DFT results

* intermetallic Zr3Ag (Fm-3m, No. 225): r²SCAN+rVV10 maximum on-site magnetic moment 0.69 μB, magnetisation μ0M 0.00 T, modulus of the electron spin polarization P(EF) 0.00 %, energy advantage of parallel spin alignment over the best alternative arrangement -7.9 meV per magnetic atom
* wurtzite manganese(II) oxide (P63mc, No. 186): DFT (r2SCAN) maximum on-site magnetic moment 3.88 μB, magnetisation μ0M 0.00 T, energy advantage of parallel spin alignment over the best alternative arrangement -225 meV per magnetic atom [lab value: MnO (Fm-3m): ordered moment = 5 μB (for Mn, neutron diffraction)]
* lanthanum molybdenum oxide (La3Mo2O10) (P1, No. 1): r²SCAN+U (remark: the magnetic order is undecided) maximum on-site magnetic moment 0.48 μB, magnetisation μ0M 0.05 T, energy advantage of parallel spin alignment over the best alternative arrangement 0.0 meV per magnetic atom
* double perovskite Ca2FeO6W: r²SCAN+U maximum on-site magnetic moment 3.44 μB, magnetisation μ0M 0.00 T, energy advantage of parallel spin alignment over the best alternative arrangement -7 meV per magnetic atom
* calcium gadolinium thorium arsenide (CaGd2ThAs4) (Cmmm, No. 65): r²SCAN+rVV10 maximum on-site magnetic moment 7.04 μB, magnetisation μ0M 0.00 T, modulus of the electron spin polarization P(EF) 0.00 %, energy advantage of parallel spin alignment over the best alternative arrangement -6.9 meV per magnetic atom
* nickel platinum rhodium oxide (NiPtRh2O6) (R3, No. 146): r²SCAN+U (remark: the magnetic order is undecided) maximum on-site magnetic moment 1.66 μB, magnetisation μ0M 0.00 T, energy advantage of parallel spin alignment over the best alternative arrangement 0.0 meV per magnetic atom
* manganese aluminate spinel: r²SCAN+U maximum on-site magnetic moment 4.01 μB, magnetisation μ0M 0.00 T, energy advantage of parallel spin alignment over the best alternative arrangement -28 meV per magnetic atom [lab value: ordered moment = 3.58 μB (spinel, for Mn, 4.2 K, tetrahedral site, inversion 0.042, not corrected for inversion, neutron diffraction)]
* calcium vanadium oxide (Ca4VO5) (I4/m, No. 87): r²SCAN+U maximum on-site magnetic moment 2.29 μB, magnetisation μ0M 0.00 T, energy advantage of parallel spin alignment over the best alternative arrangement -26 meV per magnetic atom
* Mn3Bi (Cmcm): DFT (r2SCAN) maximum on-site magnetic moment 4.21 μB, magnetisation μ0M 0.00 T, modulus of the electron spin polarization P(EF) 0.00 %, energy advantage of parallel spin alignment over the best alternative arrangement -107 meV per magnetic atom
* potassium superoxide (Cmce, No. 64): HSE06+D3 (remark: the magnetic order is undecided) maximum on-site magnetic moment 0.31 μB, magnetisation μ0M 0.00 T
* MgAl8NO13F3 (P-1): r²SCAN+rVV10 (remark: the magnetic order is undecided) maximum on-site magnetic moment 0.10 μB, magnetisation μ0M 0.04 T, modulus of the electron spin polarization P(EF) 59 %
* B2IrO6V (R-3, No. 148): r²SCAN+U maximum on-site magnetic moment 1.59 μB, magnetisation μ0M 0.00 T, energy advantage of parallel spin alignment over the best alternative arrangement -2 meV per magnetic atom